Calculated properties

- MgTe [F-43m], interstitial Te: r2SCAN+rVV10 with HSE06 band edges (remark: further charges may be stable) zero phonon line (electron capture at charge +2) 2.67 eV, relaxation energy (electron capture at charge +2) 1.07 eV, emission peak if radiative (electron capture at charge +2) 1.60 eV, emission width at 300 K (electron capture at charge +2) 0.57 eV